PBEsol on HSE06 geometries gives a Si dangling bond (backed by three O) with added F (charge 0; 5.6 Å into the amorphous SiO2 from the interface; nearest its centre are F at 0.8 Å, Si at 0.8 Å and O at 2.0 Å) in a stack of nitrided SiO2 on (001) silicon (remark: atoms' shifts narrowly missed their lab check; one small model of the interface) a defect-induced O 1s XPS binding energy shift in the initial-state approximation for an atom located 3.3 Å from the center of the defect, ranked 3rd of the 3 types there in descending order of value of -0.21 eV, an initial-state O 1s core-electron binding energy shift (ΔCEBE) induced by the defect on one atom lying 3.3 Å from its centre, the 2nd of 3 classes at that radius from highest to lowest value of -0.10 eV, an initial-state ΔBE(O 1s) due to the defect (single atom, highest ΔBE of 3 site types 3.3 Å from defect center) of 0.04 eV, a mean initial-state O 1s core-level shift (CLS) in binding energy due to the defect for 2 atoms at 3.4 Å from its centre of 0.05 eV, an initial-state O 1s binding energy shift due to the defect, for a single atom 3.5 Å from the defect centre of 0.01 eV and an initial-state O 1s binding energy shift due to the defect, for a single atom 3.6 Å from the defect centre of -0.05 eV.

PBEsol on HSE06 geometries predicts that interstitial H (charge +1; 2.3 Å into the amorphous SiO2 from the interface; nearest its centre are H at 0.0 Å, O at 1.0 Å and Si at 2.3 Å) in a stack of amorphous HfO2/amorphous SiO2 heterostructure (remark: atoms' shifts narrowly missed their lab check; one small model of the interface; includes a wider rearrangement of the stack; atoms move off their sites) has an initial-state O 1s binding energy shift due to the defect, for a single atom 3.1 Å from the defect centre of 0.50 eV, an initial-state Si 2p binding energy shift due to the defect, for a single atom 3.1 Å from the defect centre of 0.38 eV, an initial-state O 1s binding energy shift due to the defect, for a single atom 3.2 Å from the defect centre of 0.60 eV, an initial-state O 1s core-level shift (CLS) in binding energy due to the defect for a single atom at 3.4 Å from its centre (lower in value of 2 inequivalent sites there) of 0.27 eV, a defect-induced initial-state O 1s binding-energy shift for one atom 3.4 Å from the defect center (higher-valued of 2 site types at that distance) of 0.46 eV and an initial-state O 1s binding energy shift due to the defect, for a single atom 3.5 Å from the defect centre of 0.46 eV.

PBEsol on r²SCAN geometries gives N on O's site (4.3 Å into the monoclinic HfO2(010) from the electrode's outer plane; nearest its centre are N at 0.0 Å, Hf at 2.1 Å and Hf at 2.2 Å) in a stack of monoclinic HfO2(010) slab contacted on both sides by TiN(001) (remark: atoms' shifts narrowly missed their lab check; one small model of the interface; the stack has a lower, rebuilt form; includes a wider rearrangement of the stack) an initial-state O 1s binding energy shift due to the defect, for a single atom 3.8 Å from the defect centre of 0.00 eV, an initial-state O 1s core-level shift (CLS) in binding energy due to the defect for a single atom at 3.9 Å from its centre (lower in value of 2 inequivalent sites there) of -0.24 eV and a defect-induced initial-state O 1s binding-energy shift for one atom 3.9 Å from the defect center (higher-valued of 2 site types at that distance) of 0.47 eV.